{"formula": "InGaZnO4 (amorphous, low density, 5.53 g/cm³)", "case": "Zn atom (bonded to 3 O and 1 H; to 4 O without the defect; 1.71 Å from the defect) at interstitial H (charge -1; as H on metal; nearest metals Zn at 1.6 Å, Zn at 1.7 Å, Zn at 2.5 Å, Zn at 2.9 Å and Zn at 3.1 Å)", "xc": "r²SCAN", "remark": "not checked against measurements; a learned potential made the glass; usually not the lowest form at this charge; includes a lasting rearrangement of the glass; without the cell's charged background, about 0.2 eV higher per unit of positive charge; with the core hole its sign may differ", "Zn 1s XPS binding energy shift (initial-state approximation) referenced to the mean of all Zn sites in the defect-free film [eV]": -0.02, "Zn 1s binding energy shift in the initial-state approximation, relative to the same atom without the defect [eV]": 0.03}